Relaxed structures from a DFT study of Se on O's site in HfZrO4 (P21)

They can include metastable forms and reference structures, such as a clean host or a free molecule. Learned potentials proposed many of the starting structures, and made any amorphous part.

A periodic cell (Hf32O127SeZr32, charge +4), relaxed in r2SCAN with forces of up to 0.16 eV/Å left:
192
Lattice="10.1016 -10.1551 -0.0009 -10.1016 -10.1551 0.0009 -10.097 0 -10.5312" pbc="T T T"
Hf -13.965 -15.254 -10.387
Hf -8.924 -15.229 -10.372
Hf -13.915 -10.179 -10.425
Hf -8.924 -10.156 -10.351
Hf -3.859 -10.16 -10.364
Hf -8.918 -5.114 -10.398
Hf -14.004 -5.045 -10.381
O -2.845 -6.9 -9.853
O -7.897 -17.047 -9.765
O -12.893 -11.959 -9.848
O -7.891 -11.956 -9.829
O -2.894 -12.003 -9.845
O -12.916 -6.872 -9.822
O -7.884 -6.873 -9.844
O -7.863 -1.621 -9.714
O -10.351 -3.854 -9.353
O -9.991 -19.047 -9.31
O -10.288 -13.957 -9.327
O -5.265 -13.935 -9.324
O -10.333 -8.895 -9.316
O -5.211 -8.883 -9.328
O -15.285 -8.803 -9.338
O -5.232 -3.825 -9.344
O -5.237 -16.454 -9.155
O -0.262 -11.455 -9.235
O -10.326 -16.483 -9.131
O -15.218 -11.47 -9.139
O -10.26 -11.417 -9.125
O -5.222 -11.402 -9.122
O -10.262 -6.361 -9.139
O -5.221 -6.348 -9.14
O -7.966 -4.35 -8.651
O -12.985 -14.581 -8.629
O -7.976 -14.572 -8.584
O -2.932 -14.583 -8.594
O -7.926 -9.434 -8.626
O -2.806 -9.423 -8.631
O -13.188 -9.577 -8.458
Zr -13.858 -12.791 -8.084
Zr -8.907 -12.677 -8.058
Zr -3.883 -12.681 -8.059
Zr -8.907 -7.62 -8.055
Zr -3.851 -7.597 -8.069
Zr -13.911 -7.458 -8.106
Zr -9.148 -2.7 -8.105
Zr -8.979 -17.586 -8.006
Se -7.779 -0.386 -8.002
Zr -11.276 -15.193 -7.71
Zr -6.231 -15.189 -7.74
Zr -11.272 -10.162 -7.713
Zr -1.169 -10.175 -7.724
Zr -6.221 -10.138 -7.731
Zr -15.485 -10.046 -7.692
Zr -11.324 -5.14 -7.743
Zr -6.237 -5.069 -7.749
O -7.231 -1.956 -7.309
O -7.162 -17.152 -7.183
O -12.193 -12.044 -7.206
O -7.194 -11.989 -7.184
O -2.143 -11.997 -7.21
O -12.216 -6.965 -7.177
O -7.21 -6.88 -7.183
O -2.127 -6.91 -7.184
O -4.872 -13.929 -6.661
O -9.898 -8.89 -6.67
O -4.837 -8.874 -6.671
O 0.278 -8.892 -6.677
O -9.974 -3.87 -6.676
O -4.885 -3.791 -6.68
O -9.899 -13.955 -6.647
O -9.895 -16.473 -6.473
O -4.84 -16.42 -6.496
O 0.172 -11.485 -6.453
O -9.884 -11.411 -6.472
O -4.842 -11.402 -6.455
O -9.9 -6.362 -6.454
O -4.847 -6.328 -6.481
O -14.793 -11.442 -6.417
O -14.727 -8.703 -6.446
O 2.896 -9.728 -6.321
O -7.23 -14.511 -5.961
O -2.211 -14.502 -5.979
O -7.233 -9.401 -5.962
O -2.157 -9.431 -5.966
O -7.271 -4.273 -5.993
O -2.215 -4.317 -5.981
O -12.21 -9.494 -5.898
Hf -6.13 -17.656 -5.387
Hf -11.244 -12.683 -5.428
Hf -6.206 -12.68 -5.435
Hf -1.208 -12.726 -5.42
Hf -11.246 -7.631 -5.405
Hf -6.202 -7.609 -5.442
Hf -1.181 -7.623 -5.428
Hf -6.176 -2.558 -5.382
Hf -8.912 -15.215 -5.085
Hf -3.866 -15.192 -5.085
Hf -8.902 -10.153 -5.103
Hf -3.872 -10.137 -5.089
Hf -8.916 -5.093 -5.096
Hf -3.869 -5.09 -5.1
Hf 1.123 -10.203 -5.045
Hf -13.877 -10.133 -4.955
O -2.847 -17.028 -4.559
O -2.854 -11.952 -4.568
O 2.231 -11.956 -4.595
O -7.879 -6.866 -4.555
O -2.838 -6.882 -4.568
O 2.221 -6.894 -4.598
O -7.877 -11.953 -4.542
O -2.791 -1.773 -4.508
O -0.182 -13.965 -4.076
O -10.267 -8.89 -4.065
O -5.238 -8.872 -4.063
O -0.2 -8.894 -4.059
O -5.245 -3.802 -4.072
O -0.194 -3.813 -4.065
O -5.24 -13.939 -4.05
O 4.823 -8.866 -4.034
O -5.239 -16.467 -3.892
O -0.175 -16.505 -3.857
O -10.258 -11.43 -3.878
O -0.153 -11.418 -3.867
O 4.898 -11.42 -3.857
O -0.157 -6.357 -3.881
O -5.223 -6.337 -3.864
O -5.229 -11.404 -3.838
O 2.212 -9.433 -3.467
O 2.172 -14.531 -3.352
O -2.889 -19.549 -3.28
O -7.935 -14.53 -3.348
O -2.881 -14.518 -3.34
O -2.887 -9.452 -3.328
O -7.93 -9.442 -3.31
O -2.899 -4.382 -3.349
Zr -3.872 -17.715 -2.779
Zr -8.909 -12.712 -2.819
Zr -3.85 -12.678 -2.795
Zr 1.205 -12.707 -2.795
Zr -8.904 -7.592 -2.815
Zr -3.868 -7.61 -2.794
Zr 1.207 -7.614 -2.819
Zr -3.87 -2.551 -2.784
Zr -6.236 -15.203 -2.453
Zr -1.174 -15.23 -2.461
Zr -11.292 -10.17 -2.517
Zr -6.229 -10.146 -2.461
Zr -1.171 -10.147 -2.465
Zr 3.885 -10.14 -2.451
Zr -6.235 -5.079 -2.462
Zr -1.183 -5.092 -2.486
O -2.146 -17.074 -1.893
O -2.148 -11.966 -1.925
O 2.901 -11.985 -1.94
O -7.207 -6.902 -1.898
O -2.144 -6.931 -1.926
O 2.903 -6.891 -1.933
O -2.184 -1.822 -1.923
O -7.268 -11.928 -1.825
O -9.939 -8.903 -1.463
O 0.199 -13.978 -1.41
O -4.877 -13.941 -1.392
O -4.892 -8.891 -1.393
O 0.206 -8.889 -1.408
O 5.269 -8.876 -1.39
O -4.881 -3.806 -1.398
O 0.17 -3.824 -1.411
O -9.945 -11.471 -1.285
O -4.857 -16.487 -1.222
O 0.206 -16.527 -1.185
O -4.853 -11.427 -1.194
O 0.216 -11.426 -1.208
O 5.247 -11.411 -1.201
O 0.213 -6.358 -1.23
O -4.838 -6.344 -1.205
O -2.196 -14.49 -0.71
O 2.849 -14.494 -0.691
O 7.98 -9.465 -0.658
O -2.17 -9.408 -0.667
O 2.849 -9.409 -0.734
O -2.223 -4.351 -0.723
O 2.832 -4.279 -0.708
O -7.291 -9.381 -0.563
Hf -1.175 -17.791 -0.17
Hf -6.181 -12.698 -0.166
Hf -1.135 -12.698 -0.182
Hf 3.875 -12.673 -0.171
Hf -6.236 -7.577 -0.171
Hf -1.132 -7.605 -0.186
Hf 3.887 -7.627 -0.165
Hf -1.246 -2.567 -0.212
Hf -9.051 -10.19 -0.071

A periodic cell (Hf32O127SeZr32, charge -2), relaxed in r2SCAN with forces of up to 0.14 eV/Å left:
192
Lattice="10.1016 -10.1551 -0.0009 -10.1016 -10.1551 0.0009 -10.097 0 -10.5312" pbc="T T T"
Hf -13.982 -15.235 -10.368
Hf -8.941 -15.204 -10.38
Hf -13.962 -10.165 -10.387
Hf -3.866 -10.154 -10.363
Hf -8.927 -10.137 -10.359
Hf -13.989 -5.075 -10.351
Hf -8.916 -5.047 -10.35
O -7.985 -1.957 -9.983
O -2.891 -11.993 -9.857
O -12.888 -11.916 -9.851
O -2.877 -6.902 -9.855
O -7.928 -17.012 -9.82
O -7.883 -11.942 -9.838
O -12.943 -6.854 -9.836
O -7.896 -6.868 -9.837
O -0.223 -8.821 -9.384
O -5.252 -13.951 -9.324
O -10.295 -13.916 -9.338
O -0.278 -11.413 -9.255
O -15.28 -8.874 -9.336
O -10.297 -8.862 -9.332
O -5.239 -8.887 -9.324
O -10.296 -3.791 -9.317
O -5.271 -3.841 -9.341
O -10.358 -16.42 -9.165
O -15.298 -11.458 -9.234
O -10.242 -11.39 -9.15
O -5.273 -16.486 -9.137
O -5.226 -11.417 -9.127
O -5.226 -6.359 -9.119
O -10.277 -6.324 -9.135
O -13.003 -14.55 -8.635
O -7.97 -14.536 -8.608
O -2.891 -14.527 -8.607
O -13.009 -9.481 -8.587
O -2.874 -9.465 -8.613
O -7.937 -9.44 -8.613
O -7.95 -4.378 -8.594
Se -8.025 -19.917 -8.368
Zr -13.969 -12.71 -8.078
Zr -8.914 -12.665 -8.071
Zr -3.847 -12.676 -8.066
Zr -13.986 -7.593 -8.085
Zr -8.924 -7.598 -8.073
Zr -3.858 -7.617 -8.057
Zr -8.842 -2.443 -8.115
Zr -9.016 -17.572 -8.029
Zr -1.121 -10.119 -7.762
Zr -11.31 -15.158 -7.716
Zr -6.241 -15.206 -7.724
Zr -11.292 -10.17 -7.717
Zr -6.228 -10.146 -7.745
Zr -6.236 -5.071 -7.728
Zr -11.258 -5.044 -7.73
Zr -15.876 -10.279 -7.546
O -12.16 -12.052 -7.231
O -7.184 -11.992 -7.206
O -2.13 -11.965 -7.211
O -12.249 -6.898 -7.193
O -7.204 -6.932 -7.194
O -2.162 -6.881 -7.193
O -7.017 -2.02 -7.2
O -7.271 -16.999 -7.146
O -9.899 -13.939 -6.665
O -4.859 -13.95 -6.671
O -9.885 -8.874 -6.675
O -4.864 -8.896 -6.674
O -4.851 -3.889 -6.656
O -9.881 -3.768 -6.674
O 0.131 -8.772 -6.627
O -4.883 -16.472 -6.485
O -9.855 -11.414 -6.482
O -4.833 -11.416 -6.477
O 0.217 -11.386 -6.474
O -14.696 -8.831 -6.508
O -4.851 -6.383 -6.456
O -9.899 -6.33 -6.474
O -9.955 -16.428 -6.448
O -14.684 -11.615 -6.368
O -7.249 -14.46 -5.959
O -2.188 -14.465 -5.978
O -7.234 -9.428 -5.968
O -2.204 -9.4 -5.98
O -12.218 -9.49 -5.919
O -7.22 -4.413 -5.919
O -2.2 -4.336 -5.947
O 2.97 -9.424 -5.804
Hf -1.143 -12.666 -5.461
Hf -11.293 -7.629 -5.465
Hf -6.223 -17.783 -5.432
Hf -11.264 -12.675 -5.447
Hf -6.206 -12.676 -5.446
Hf -6.225 -7.622 -5.442
Hf -1.187 -7.602 -5.42
Hf -6.204 -2.582 -5.421
Hf -8.913 -15.217 -5.091
Hf -3.867 -15.228 -5.12
Hf -8.928 -10.138 -5.113
Hf -3.863 -10.146 -5.11
Hf 1.219 -10.121 -5.099
Hf -8.937 -5.064 -5.106
Hf -3.885 -5.091 -5.096
Hf -13.981 -10.165 -5.04
O -2.848 -17.023 -4.58
O 2.213 -11.952 -4.581
O -7.885 -11.947 -4.579
O -2.833 -11.942 -4.584
O -7.908 -6.888 -4.57
O -2.876 -6.89 -4.558
O 2.206 -6.867 -4.552
O -2.773 -1.802 -4.482
O -5.237 -13.953 -4.081
O -0.195 -13.941 -4.074
O -10.29 -8.87 -4.078
O -5.24 -8.883 -4.073
O -0.2 -8.867 -4.052
O -0.184 -3.802 -4.071
O 4.826 -8.856 -3.974
O -5.231 -3.828 -4.042
O -5.223 -16.479 -3.877
O -0.184 -16.486 -3.875
O -10.263 -11.414 -3.901
O -5.224 -11.418 -3.889
O -0.164 -11.401 -3.883
O -5.249 -6.353 -3.851
O -0.179 -6.338 -3.858
O 4.882 -11.425 -3.837
O -2.89 -14.521 -3.359
O -7.942 -9.439 -3.358
O -2.91 -19.568 -3.327
O -7.939 -14.528 -3.346
O 2.155 -14.526 -3.339
O 2.112 -9.471 -3.283
O -2.893 -9.448 -3.343
O -2.893 -4.395 -3.334
Zr -3.892 -17.746 -2.801
Zr -8.909 -12.695 -2.833
Zr -3.856 -12.676 -2.821
Zr 1.194 -12.668 -2.816
Zr -8.92 -7.593 -2.826
Zr -3.877 -7.611 -2.787
Zr 1.185 -7.606 -2.784
Zr -3.866 -2.548 -2.79
Zr -6.227 -15.224 -2.472
Zr -1.185 -15.211 -2.482
Zr -11.325 -10.165 -2.539
Zr -6.232 -10.15 -2.49
Zr -1.167 -10.133 -2.479
Zr 3.875 -10.13 -2.457
Zr -6.242 -5.077 -2.453
Zr -1.18 -5.072 -2.465
O -7.196 -11.988 -1.959
O -2.14 -11.982 -1.953
O -2.169 -17.039 -1.942
O 2.9 -11.996 -1.928
O -7.219 -6.907 -1.91
O -2.154 -6.912 -1.931
O 2.911 -6.927 -1.932
O -2.184 -1.83 -1.908
O -9.969 -8.888 -1.473
O -4.86 -13.957 -1.418
O 0.187 -13.953 -1.417
O -4.898 -8.886 -1.408
O 0.181 -8.871 -1.388
O 5.249 -8.874 -1.37
O -4.872 -3.816 -1.388
O 0.184 -3.814 -1.405
O -9.947 -11.469 -1.317
O -4.832 -11.417 -1.254
O -4.863 -16.492 -1.205
O 0.197 -16.499 -1.215
O 0.21 -11.405 -1.218
O 5.239 -11.415 -1.197
O -4.867 -6.356 -1.185
O 0.203 -6.337 -1.194
O -2.202 -14.483 -0.708
O 2.845 -14.484 -0.695
O -7.3 -9.414 -0.738
O -2.2 -9.391 -0.714
O 2.86 -9.408 -0.687
O 7.907 -9.432 -0.717
O -2.208 -4.356 -0.698
O 2.87 -4.378 -0.718
Hf -1.207 -17.753 -0.199
Hf -6.209 -12.703 -0.186
Hf -1.162 -12.669 -0.184
Hf 3.883 -12.683 -0.168
Hf -1.17 -7.598 -0.165
Hf 3.881 -7.613 -0.157
Hf -1.194 -2.555 -0.173
Hf -6.25 -7.633 -0.145
Hf -9.052 -10.181 -0.048

A periodic cell (Hf32O127SeZr32, charge -1, atomic moments summing to 0.8 μB), relaxed in r2SCAN with forces of up to 0.13 eV/Å left:
192
Lattice="10.1016 -10.1551 -0.0009 -10.1016 -10.1551 0.0009 -10.097 0 -10.5312" pbc="T T T"
Hf -13.981 -15.23 -10.375
Hf -8.941 -15.201 -10.38
Hf -13.961 -10.158 -10.383
Hf -8.927 -10.136 -10.361
Hf -3.866 -10.149 -10.362
Hf -13.991 -5.069 -10.354
Hf -8.92 -5.045 -10.354
O -7.987 -1.952 -9.981
O -2.894 -11.988 -9.861
O -2.875 -6.889 -9.854
O -7.923 -17.01 -9.815
O -12.907 -11.932 -9.848
O -7.891 -11.942 -9.839
O -12.946 -6.861 -9.833
O -7.899 -6.867 -9.84
O -10.331 -18.969 -9.386
O -5.256 -13.951 -9.326
O -10.294 -13.914 -9.338
O -0.288 -11.412 -9.253
O -15.295 -8.874 -9.319
O -10.299 -8.861 -9.332
O -5.24 -8.879 -9.327
O -10.295 -3.787 -9.323
O -5.254 -3.828 -9.349
O -10.355 -16.416 -9.164
O -15.288 -11.463 -9.198
O -5.258 -16.49 -9.131
O -10.259 -11.39 -9.143
O -5.233 -11.413 -9.128
O -10.28 -6.323 -9.136
O -5.228 -6.348 -9.124
O -13 -14.537 -8.631
O -7.969 -14.534 -8.604
O -2.893 -14.525 -8.609
O -13.01 -9.471 -8.585
O -2.876 -9.455 -8.613
O -7.941 -9.436 -8.613
O -7.948 -4.374 -8.6
Se -8.069 -19.927 -8.36
Zr -13.954 -12.72 -8.075
Zr -8.915 -12.663 -8.07
Zr -3.851 -12.671 -8.068
Zr -13.965 -7.577 -8.081
Zr -8.918 -7.589 -8.072
Zr -3.858 -7.609 -8.06
Zr -8.854 -2.443 -8.12
Zr -9.014 -17.567 -8.03
Zr -1.128 -10.109 -7.762
Zr -11.306 -15.16 -7.716
Zr -6.241 -15.208 -7.726
Zr -11.282 -10.147 -7.727
Zr -6.229 -10.138 -7.743
Zr -6.239 -5.063 -7.732
Zr -11.255 -5.03 -7.737
Zr -15.911 -10.254 -7.581
O -7.254 -17.019 -7.15
O -12.194 -12.024 -7.221
O -7.191 -11.984 -7.204
O -2.136 -11.959 -7.214
O -12.246 -6.897 -7.196
O -7.203 -6.92 -7.195
O -2.162 -6.875 -7.191
O -7.036 -2.022 -7.204
O -9.91 -13.929 -6.666
O -4.863 -13.946 -6.675
O -9.898 -8.862 -6.678
O -4.866 -8.883 -6.674
O -4.849 -3.862 -6.662
O -9.881 -3.757 -6.681
O 0.131 -8.767 -6.619
O -4.873 -16.475 -6.485
O -9.949 -16.422 -6.45
O -9.873 -11.4 -6.484
O -4.841 -11.41 -6.475
O 0.205 -11.379 -6.474
O -14.755 -8.834 -6.536
O -4.851 -6.365 -6.46
O -9.901 -6.317 -6.474
O -14.758 -11.546 -6.371
O -7.251 -14.466 -5.963
O -2.189 -14.466 -5.979
O -7.238 -9.415 -5.968
O -2.205 -9.394 -5.98
O -2.208 -4.316 -5.955
O -12.233 -9.462 -5.927
O -7.216 -4.405 -5.922
O 2.99 -9.442 -5.814
Hf -1.149 -12.66 -5.461
Hf -11.279 -7.609 -5.453
Hf -6.222 -17.772 -5.424
Hf -11.265 -12.664 -5.447
Hf -6.211 -12.674 -5.447
Hf -6.225 -7.611 -5.441
Hf -1.189 -7.597 -5.418
Hf -6.214 -2.581 -5.421
Hf -8.917 -15.211 -5.09
Hf -3.869 -15.22 -5.119
Hf -8.925 -10.133 -5.113
Hf -3.866 -10.141 -5.11
Hf 1.217 -10.118 -5.101
Hf -8.934 -5.057 -5.106
Hf -3.885 -5.083 -5.095
Hf -13.949 -10.138 -5.028
O -2.852 -17.021 -4.58
O 2.208 -11.953 -4.588
O -7.892 -11.944 -4.581
O -2.837 -11.937 -4.582
O -7.909 -6.878 -4.568
O -2.876 -6.877 -4.556
O 2.202 -6.868 -4.559
O -2.789 -1.775 -4.502
O -5.24 -13.947 -4.08
O -0.197 -13.936 -4.075
O -10.294 -8.867 -4.083
O -5.244 -8.877 -4.07
O -0.196 -8.864 -4.054
O -0.191 -3.795 -4.075
O 4.852 -8.853 -3.993
O -5.235 -3.817 -4.047
O -5.228 -16.477 -3.877
O -0.187 -16.481 -3.877
O -10.267 -11.412 -3.9
O -5.227 -11.412 -3.882
O -0.163 -11.396 -3.879
O -5.248 -6.346 -3.851
O -0.181 -6.333 -3.859
O 4.883 -11.414 -3.844
O -2.893 -14.516 -3.36
O -7.945 -9.438 -3.354
O -2.899 -19.558 -3.326
O -7.941 -14.524 -3.348
O 2.153 -14.52 -3.338
O 2.128 -9.461 -3.299
O -2.895 -9.441 -3.343
O -2.892 -4.377 -3.34
Zr -3.892 -17.731 -2.795
Zr -8.913 -12.693 -2.831
Zr -3.859 -12.67 -2.819
Zr 1.19 -12.664 -2.813
Zr -8.919 -7.588 -2.825
Zr -3.879 -7.606 -2.787
Zr 1.184 -7.6 -2.787
Zr -3.874 -2.538 -2.791
Zr -6.23 -15.22 -2.476
Zr -1.185 -15.204 -2.482
Zr -11.319 -10.163 -2.53
Zr -6.233 -10.144 -2.484
Zr -1.171 -10.13 -2.481
Zr 3.873 -10.129 -2.458
Zr -6.244 -5.072 -2.456
Zr -1.184 -5.071 -2.468
O -7.202 -11.983 -1.958
O -2.17 -17.033 -1.944
O -2.146 -11.975 -1.947
O 2.898 -11.987 -1.93
O -7.218 -6.905 -1.907
O -2.157 -6.91 -1.927
O 2.908 -6.919 -1.934
O -2.188 -1.826 -1.915
O -9.97 -8.883 -1.475
O -4.864 -13.954 -1.422
O 0.184 -13.948 -1.416
O -4.895 -8.881 -1.399
O 0.181 -8.869 -1.392
O 5.245 -8.87 -1.382
O -4.874 -3.808 -1.393
O 0.18 -3.814 -1.411
O -9.954 -11.469 -1.314
O -4.861 -16.487 -1.208
O 0.198 -16.494 -1.215
O -4.846 -11.415 -1.233
O 0.205 -11.404 -1.214
O 5.237 -11.41 -1.198
O -4.87 -6.35 -1.183
O 0.202 -6.336 -1.196
O -2.203 -14.481 -0.71
O 2.842 -14.479 -0.697
O -7.299 -9.409 -0.726
O -2.2 -9.397 -0.707
O 2.857 -9.406 -0.69
O 7.903 -9.424 -0.72
O -2.211 -4.354 -0.701
O 2.869 -4.371 -0.72
Hf -1.208 -17.746 -0.198
Hf -6.221 -12.706 -0.189
Hf -1.164 -12.671 -0.184
Hf 3.88 -12.68 -0.168
Hf -1.168 -7.597 -0.169
Hf 3.878 -7.608 -0.162
Hf -1.2 -2.555 -0.176
Hf -9.057 -10.177 -0.058
Hf -6.249 -7.627 -0.145

A periodic cell (Hf32O127SeZr32, charge +1, atomic moments summing to 0.8 μB), relaxed in r2SCAN with forces of up to 0.19 eV/Å left:
192
Lattice="10.1016 -10.1551 -0.0009 -10.1016 -10.1551 0.0009 -10.097 0 -10.5312" pbc="T T T"
Hf -13.982 -15.244 -10.392
Hf -8.946 -15.194 -10.385
Hf -13.943 -10.164 -10.38
Hf -3.875 -10.152 -10.362
Hf -8.926 -10.142 -10.358
Hf -13.993 -5.071 -10.354
Hf -8.926 -5.057 -10.358
O -2.879 -6.898 -9.854
O -7.961 -1.873 -9.931
O -7.927 -17.006 -9.798
O -12.914 -11.961 -9.839
O -2.888 -11.982 -9.848
O -7.896 -11.948 -9.836
O -12.948 -6.879 -9.828
O -7.899 -6.866 -9.838
O -10.294 -18.973 -9.37
O -5.23 -3.823 -9.351
O -5.258 -13.957 -9.323
O -10.295 -13.915 -9.33
O -15.311 -8.891 -9.292
O -10.303 -8.865 -9.328
O -5.244 -8.88 -9.329
O -10.287 -3.786 -9.321
O -10.368 -16.408 -9.168
O -0.266 -11.409 -9.223
O -5.246 -16.5 -9.125
O -15.244 -11.475 -9.13
O -10.267 -11.393 -9.133
O -5.234 -11.415 -9.122
O -10.281 -6.325 -9.134
O -5.233 -6.345 -9.129
O -12.994 -14.563 -8.634
O -7.978 -14.544 -8.597
O -2.891 -14.531 -8.608
O -13.027 -9.488 -8.562
O -7.941 -9.438 -8.611
O -2.882 -9.448 -8.612
O -7.937 -4.359 -8.61
Se -8.023 -19.875 -8.253
Zr -13.887 -12.777 -8.071
Zr -8.912 -12.662 -8.064
Zr -3.861 -12.676 -8.061
Zr -13.928 -7.557 -8.075
Zr -8.911 -7.591 -8.068
Zr -3.868 -7.602 -8.061
Zr -8.861 -2.471 -8.097
Zr -9.025 -17.513 -8.033
Zr -11.3 -15.16 -7.703
Zr -6.241 -15.204 -7.727
Zr -11.263 -10.135 -7.727
Zr -6.229 -10.138 -7.734
Zr -1.171 -10.118 -7.748
Zr -6.235 -5.064 -7.732
Zr -11.252 -5.031 -7.735
Zr -15.84 -10.246 -7.625
O -12.204 -12.022 -7.208
O -7.194 -11.984 -7.196
O -2.143 -11.962 -7.205
O -12.235 -6.901 -7.188
O -7.203 -6.911 -7.188
O -2.158 -6.883 -7.189
O -7.045 -1.982 -7.212
O -7.247 -17.018 -7.147
O -4.863 -13.95 -6.67
O -9.909 -13.926 -6.656
O -9.9 -8.859 -6.672
O -4.862 -8.88 -6.665
O -9.884 -3.764 -6.678
O -4.845 -3.837 -6.666
O -14.812 -8.836 -6.552
O 0.164 -8.79 -6.648
O -4.862 -16.481 -6.482
O -9.884 -11.394 -6.472
O -4.845 -11.411 -6.46
O 0.207 -11.387 -6.479
O -4.85 -6.352 -6.46
O -9.897 -6.317 -6.469
O -9.951 -16.421 -6.448
O -14.794 -11.487 -6.39
O -7.248 -14.471 -5.961
O -2.187 -14.471 -5.976
O -7.24 -9.412 -5.956
O -2.197 -9.401 -5.967
O -2.218 -4.303 -5.963
O 2.949 -9.482 -5.949
O -12.24 -9.446 -5.929
O -7.222 -4.382 -5.932
Hf -1.16 -12.673 -5.454
Hf -6.212 -17.74 -5.425
Hf -11.253 -12.665 -5.43
Hf -6.213 -12.677 -5.438
Hf -11.261 -7.601 -5.436
Hf -6.22 -7.611 -5.433
Hf -1.197 -7.6 -5.417
Hf -6.224 -2.575 -5.421
Hf -8.915 -15.206 -5.083
Hf -3.866 -15.213 -5.111
Hf -8.918 -10.138 -5.098
Hf -3.875 -10.143 -5.093
Hf 1.174 -10.146 -5.074
Hf -8.929 -5.063 -5.098
Hf -3.885 -5.083 -5.087
Hf -13.911 -10.129 -5.006
O -2.855 -17.026 -4.578
O 2.204 -11.957 -4.581
O -7.894 -11.947 -4.57
O -2.84 -11.942 -4.572
O -7.903 -6.88 -4.554
O -2.866 -6.876 -4.551
O 2.199 -6.875 -4.569
O -2.795 -1.763 -4.511
O -5.241 -13.947 -4.074
O -0.196 -13.943 -4.071
O -10.291 -8.874 -4.073
O -5.249 -8.877 -4.054
O -0.202 -8.873 -4.059
O -5.239 -3.816 -4.051
O -0.194 -3.799 -4.07
O 4.84 -8.867 -4.032
O -5.239 -16.48 -3.886
O -0.187 -16.487 -3.872
O -10.266 -11.417 -3.882
O -5.23 -11.407 -3.851
O -0.165 -11.401 -3.876
O 4.888 -11.416 -3.85
O -0.178 -6.339 -3.861
O -5.24 -6.347 -3.846
O -2.895 -14.519 -3.354
O 2.158 -9.448 -3.354
O -2.9 -19.554 -3.314
O -7.942 -14.525 -3.346
O 2.155 -14.526 -3.334
O -7.947 -9.449 -3.314
O -2.9 -9.443 -3.33
O -2.89 -4.373 -3.341
Zr -3.894 -17.726 -2.795
Zr -8.912 -12.699 -2.824
Zr -3.862 -12.677 -2.807
Zr 1.192 -12.679 -2.803
Zr -8.92 -7.592 -2.813
Zr -3.883 -7.612 -2.779
Zr 1.185 -7.6 -2.792
Zr -3.878 -2.544 -2.787
Zr -6.233 -15.218 -2.474
Zr -1.187 -15.211 -2.479
Zr -11.318 -10.166 -2.516
Zr -6.239 -10.153 -2.455
Zr -1.179 -10.136 -2.473
Zr 3.875 -10.14 -2.458
Zr -6.242 -5.078 -2.453
Zr -1.185 -5.077 -2.469
O -2.174 -17.042 -1.937
O -7.212 -11.982 -1.934
O -2.154 -11.971 -1.933
O 2.897 -11.988 -1.93
O -7.216 -6.923 -1.891
O -2.16 -6.915 -1.921
O 2.901 -6.912 -1.934
O -2.186 -1.832 -1.915
O -9.964 -8.898 -1.459
O -4.871 -13.958 -1.42
O 0.182 -13.955 -1.411
O -4.907 -8.887 -1.373
O 0.183 -8.875 -1.4
O 5.242 -8.875 -1.395
O -4.875 -3.812 -1.391
O 0.175 -3.813 -1.407
O -9.959 -11.467 -1.289
O -4.867 -16.493 -1.215
O 0.196 -16.503 -1.209
O -4.862 -11.424 -1.19
O 0.205 -11.409 -1.211
O 5.237 -11.415 -1.196
O -4.869 -6.353 -1.179
O 0.203 -6.338 -1.201
O -2.203 -14.484 -0.709
O 2.843 -14.483 -0.694
O -2.195 -9.404 -0.693
O 2.848 -9.407 -0.705
O 7.91 -9.434 -0.705
O -2.211 -4.359 -0.696
O 2.856 -4.349 -0.716
O -7.316 -9.423 -0.605
Hf -1.211 -17.755 -0.194
Hf -6.231 -12.718 -0.177
Hf -1.157 -12.679 -0.185
Hf 3.877 -12.682 -0.166
Hf -1.159 -7.597 -0.173
Hf 3.872 -7.614 -0.165
Hf -1.217 -2.569 -0.17
Hf -6.25 -7.616 -0.133
Hf -9.101 -10.199 -0.017
